Computed values

compound, case, theory, remark, transition level above valence band of amorphous Al2O3 (0/-1) [eV], transition level below conduction band of amorphous Al2O3 (0/-1) [eV], transition level above valence band of amorphous SiO2 (0/-1) [eV], transition level below conduction band of amorphous SiO2 (0/-1) [eV]
silicon on the aluminum site near the interface of a-Al₂O₃ on a-SiO₂, "a-Al₂O₃ side, 1.0 Å from interface 2, site with 4 O nearest neighbors", hybrid DFT (HSE06), one site in one model; a metastable level; the glass itself may hold the carrier; this method missed its lab check, 5.11, 0.32, 5.60, 1.87